* amorphous form of InGaZnO4, O atom (bonded to 3 Ga; 2.89 Å from the defect) at an O vacancy holding one H (charge +1; as H on metal; the missing O was bonded to 1 In, 1 Ga and 1 Zn; nearest metals Ga at 1.8 Å, Zn at 2.1 Å, In at 2.4 Å, Zn at 3.0 Å and Ga at 3.5 Å): HSE06 on r2SCAN geometries (remark: such values missed their lab check; a learned potential made the glass; includes a lasting rearrangement of the glass) quadrupole coupling C_Q of ¹⁷O 6.26 MHz